{"compound": "extra W atom in OSG (SiCOH) with a methyl group on every Si", "system": "charge 0, mean over cells' lowest sites", "method": "DD-PBE0 on r²SCAN geometries", "remark": "not checked against measurements; the glass is a bond-switching model", "solution energy (against a free W atom) [eV]": -1.87}
{"compound": "Mo2C (molybdenum carbide)", "space_group": "Pbcn", "system": "Mn on the C site", "method": "RPBE on r²SCAN geometries", "remark": "not checked against measurements", "solution energy (against bulk Mn and diamond) [eV]": 4.29}
{"compound": "interstitially incorporated Ag in H-containing amorphous SiBCN (8% H)", "system": "charge +1, Fermi level at mid-gap, mean over cells' lowest sites", "method": "r²SCAN", "remark": "not checked against measurements; the glass is a bond-switching model; the guest binds to a flaw of the glass in some cells; the glass settled further in some cells", "solution energy (against bulk Ag) [eV]": 1.19, "solution energy (against a free Ag atom) [eV]": -1.68}
{"compound": "Ta2N (tantalum nitride)", "space_group": "P-31m", "system": "Zn on the N site, the lowest of the inequivalent sites, rich limits set by the pure elements or spontaneous vacancies, ignoring other compounds", "method": "r²SCAN", "remark": "not checked against measurements", "solution energy (Ta-rich, Zn from bulk Zn) [eV]": 3.65, "solution energy (N-rich, Zn from bulk Zn) [eV]": 6.74}
{"compound": "IrAl intermetallic", "space_group": "Pm-3m", "system": "Br at a vacancy trap on the Ir sublattice, Br next to 8 Al and 5 Ir, including the vacancy's formation, Br taken from HBr with release of H2, removed Ir referred to the pure element", "method": "r²SCAN", "remark": "not checked against measurements; the real crystal is probably full of vacancies, unlike this ideal one", "solution energy (without zero-point energy) [eV]": 6.95, "solution energy (with zero-point energy) [eV]": 6.94}
{"compound": "Mo3Al intermetallic", "space_group": "Pm-3n", "system": "Ru on the Mo site, rich limits set by the pure elements or spontaneous vacancies, ignoring other compounds", "method": "PBEsol on r²SCAN geometries", "remark": "not checked against measurements", "solution energy (Mo-rich, Ru from bulk Ru) [eV]": 0.19, "solution energy (Al-rich, Ru from bulk Ru) [eV]": -0.13}
{"compound": "Sc2O3 glass", "system": "one H2 molecule, at one cell's lowest site, centred 1.95 Å from the nearest atom of the undisturbed glass, closest contact H to O 1.85 Å", "method": "r²SCAN on r²SCAN+rVV10 geometries", "remark": "not checked against measurements; a learned potential made the glass; bonds of the glass change; for the intact gas, which may also react with the glass", "solution energy (from the free gas, negative if bound) [eV]": 0.79}
{"compound": "Ru2Al3 intermetallic", "space_group": "I4/mmm", "system": "Hf on the Al site, the lowest of the inequivalent sites", "method": "RPBE on r²SCAN geometries", "remark": "not checked against measurements", "solution energy (against bulk Hf and bulk Al) [eV]": -0.31}